amorphous InGaZnO4 (cooled at 270 K/ps), O atom (neighbours Ga at 1.87 Å (which has 4 O), Ga at 1.88 Å (4 O), In at 2.20 Å (6 O)), defect-free, quenched sample 2 by HSE06 ΔSCF on r2SCAN geometries (remark: not checked against measurements; a learned potential made the glass) → core-electron binding energy shift ΔCEBE of O 1s from the O mean in the defect-free film 0.19 eV
low quartz (SiO2), B(Si)-H(i) complex, charge 0, atom: O with 2 Si at 1.63 Å, 2.3 Å from the defect by r2SCAN ΔSCF (remark: such values missed their lab check) → O 1s core-level shift relative to the perfect crystal 0.21 eV, initial-state term of ΔEB(O 1s) (defective minus perfect crystal) 0.30 eV, screening contribution to the O 1s binding-energy shift with respect to the pristine crystal -0.09 eV
m-HfO2(001) on a-SiO2, O atom (bonded to 3 Hf at 2.04 to 2.09 Å; 5.9 Å into the monoclinic HfO2 from the interface) in a stack by HSE06 ΔSCF (remark: atoms' shifts narrowly missed their lab check; one small model of the interface) → ΔEB(O 1s) relative to the average inside monoclinic HfO2 -0.09 eV